Simulation summary

MoS2 (R3m) (on the lattice of MoSe2) was studied in GLLB-SC, where its conduction-band effective mass equals 0.55 mₑ. Measurements on MoS2 (P63/mmc) find an electron mass of 0.85 m_e (approximate, electron-doped surface layer, density of order 1e13 cm-2, ARPES). Cs2Sn2Cl3Br3 (P-4m2) was studied in PBE+D3, where its conduction-band effective mass equals 0.15 mₑ.